DFT results

1. Ta14AuS2 [R-3]: r2SCAN modulus of rigidity (G) 97 GPa, E-modulus 253 GPa
2. Sr2GeSe4 [Ama2]: r2SCAN+rVV10 bulk modulus K 34 GPa
3. CuCd2InS4 [I-42m]: r2SCAN formation enthalpy -0.72 eV/atom
4. O'3-NaNiO2 [C2/m], (10-1) surface plane: r2SCAN ionisation energy 4.38 eV
5. NaCo3O6 [C2]: r2SCAN+U magnetic moment per atom 0.00 Bohr magnetons per atom
6. Mn2TaSe6 [C2/m], neutral Ta vacancy: r2SCAN change in net spin moment caused by a single vacancy -2.08 μ_B
7. Al4SiC4 [Pnma]: HSE06 magnetic moment per atom 0.00 Bohr magnetons per atom
8. Nb3WMo6 [P21/m], (010) surface plane: r2SCAN E_vac − E_F 4.49 eV